Simulation summary

formula; space group; method; result
SnHg3ZnS5; R3m; HSE12s+SOC; "theoretical Eg^dir 0.873 eV; hole effective mass (harmonic mean over directions) 0.342 m_e"
trigonal Bi2 Sn2 Te5; P-3m1; DFT (LDA); theoretical Eg^dir 0.404 eV